Task: estimate the transition-state theory on rev-vdW-DF2//r²SCAN+rVV10 result for the reaction C4H9S* → C4H9* + S* at a full inhibitor layer of butanethiol (bound by BuSH → C4H9S* + ½ H2; 5.9 per nm²) on bare (100) face of copper (cell footprint 1.01 nm²) (remark: r2SCAN+rVV10 missed its lab check on layers' densities and losses; with estimated vibrations).
Answer: Arrhenius activation energy for the forward reaction (250 °C) 0.85 eV, common logarithm of the forward-reaction rate coefficient in s⁻¹ at 250 °C 5.3 and log10 of the one-way (forward) rate per site in s⁻¹ at 250 °C, with no reverse reaction 5.3

Task: estimate the transition-state theory on rev-vdW-DF2//r²SCAN+rVV10 result for the reaction C7H18NO3Si* + H* → C7H19NO3Si at a full inhibitor layer of (3-aminopropyl)triethoxysilane (bound by APTES + H* → SiC7H18NO2* + C2H6O; 1.7 per nm²) on a-HfO₂ with a surface OH coverage of 6.7 per nm² (cell footprint 1.19 nm²) (remark: r2SCAN+rVV10 missed its lab check on layers' densities and losses; one patch of a glass that a learned potential made; the reference surface relaxed to a lower form).
Answer: Arrhenius activation energy for the forward reaction (250 °C) 1.08 eV, common logarithm of the forward-reaction rate coefficient in s⁻¹ at 250 °C 2.8, common logarithm of the rate coefficient for the reverse process (per second) at 250 °C 12.5, E_a for desorption of the gaseous product (Arrhenius, 250 °C) 2.40 eV and log10 of the rate coefficient for desorption of the gaseous product in s⁻¹ at 250 °C -0.7

Task: estimate the transition-state theory on r²SCAN+rVV10 result for the reaction C4H12NSi* → CH3* + C3H9NSi* at a full inhibitor layer of bis(dimethylamino)dimethylsilane (bound by SiMe2(NMe2)2 → SiC4H12N* + C2H6N*; 1.1 per nm²) on TiN (100), bare (cell footprint 1.78 nm²) (remark: this method missed its lab check on layers' densities and losses; with estimated vibrations).
Answer: Arrhenius activation energy for the forward reaction (250 °C) 1.69 eV, forward Arrhenius parameter lg(A/s⁻¹) at 250 °C 13.0, common logarithm of the forward-reaction rate coefficient in s⁻¹ at 250 °C -3.3 and log10 of the one-way (forward) rate per site in s⁻¹ at 250 °C, with no reverse reaction -3.3

Task: estimate the transition-state theory on optB88-vdW//r²SCAN+rVV10 result for the reaction C6H18NSi2* → CH2* + C5H16NSi2* at a full inhibitor layer of hexamethyldisilazane (bound by SiMe3(NHSiMe3) → Si2C6H18N* + ½ H2; 1.9 per nm²) on bare (0001) face of ruthenium (cell footprint 1.57 nm²) (remark: r2SCAN+rVV10 missed its lab check on layers' densities and losses; with estimated vibrations).
Answer: Arrhenius activation energy for the forward reaction (250 °C) 0.19 eV, common logarithm of the forward-reaction rate coefficient in s⁻¹ at 250 °C 11.1 and log10 of the one-way (forward) rate per site in s⁻¹ at 250 °C, with no reverse reaction 11.1

Q: What does transition-state theory on optB88-vdW//r²SCAN+rVV10 give for the reaction C3H10NSi* → CH3* + C2H7NSi* at a full inhibitor layer of hexamethyldisilazane (bound by SiMe3(NHSiMe3) → SiC3H10N* + SiC3H9*; 1.3 per nm²) on bare (110) face of molybdenum (cell footprint 1.54 nm²) (remark: r2SCAN+rVV10 missed its lab check on layers' densities and losses; with estimated vibrations)?
A: The Arrhenius activation energy for the forward reaction (250 °C) is 0.97 eV, the common logarithm of the forward-reaction rate coefficient in s⁻¹ at 250 °C is 3.1 and the log10 of the one-way (forward) rate per site in s⁻¹ at 250 °C, with no reverse reaction is 3.1.

Q: What does transition-state theory on rev-vdW-DF2//r²SCAN+rVV10 give for the reaction C2H3O2* → CH3* + CO2 at a full inhibitor layer of acetic acid (bound by AcOH + OH* → C2H3O2* + H2O; 3.8 per nm²) on disordered RuO₂/Ru(0001) with 3.8 OH nm⁻², a stand-in for ruthenium's native oxide (cell footprint 1.57 nm²) (remark: r2SCAN+rVV10 missed its lab check on layers' densities and losses; a higher saddle may lie on the way; a structure isn't fully relaxed; its electronic state is in doubt; one patch of a glass that a learned potential made)?
A: The Arrhenius activation energy for the forward reaction (250 °C) is 1.91 eV, the common logarithm of the forward-reaction rate coefficient in s⁻¹ at 250 °C is -4.7 and the common logarithm of the rate coefficient for the reverse process (per second) at 250 °C is 5.0.